{"compound": "In2Ga2AsSb3", "space_group": "R-3m", "system": "on the lattice of In2Ga2PSb3", "method": "SevenNet-0 (machine-learned potential)", "Hill shear modulus [GPa]": 12.26, "Young's modulus (Voigt–Reuss–Hill average) [GPa]": 34.20, "second-order elastic constant C11 [GPa]": 70.84, "second-order elastic constant C12 [GPa]": 43.32, "second-order elastic constant C13 [GPa]": 47.02, "second-order elastic constant C33 [GPa]": 69.06}